formula & space group & system & functional & ionization energy [eV] \\
\hline
monoclinic BiSbTe$_3$ & C2/m & nanosheet, 2-layer slab & HSE06@PBE & 4.88 \\
NbVO4 & I41md & (110) surface, 4.7 Å film & DFT (PBEsol) & 5.07 \\
monoclinic SnGeS$_2$(010) surface & Cm & 3.9-Å-thick slab & HSE06@PBE & 5.34 \\
BaSrHfZrO6 & I-4 & (100) surface, 5.9 Å film & DFT (PBEsol) & 4.99 \\